DFT results

Crystal	System	Functional	Ga-As Wiberg bond order (bond to the leaving group)	Intrinsic atomic orbital charge on the central Ga [e]	Intrinsic atomic orbital charge on the leaving As [e]
TS3 (Ga(OH)2(H2O)-AsH2 + HCl, Ga–As cleavage path, GaAs cluster model, aq.)	3 further explicit waters, etchant at 1 mol/L, its parts already together, a path on which the metal first binds the new group; at this point: Ga-As breaks	ωB97M-V/SMD//B3LYP-D4	0.27	1.12	0.22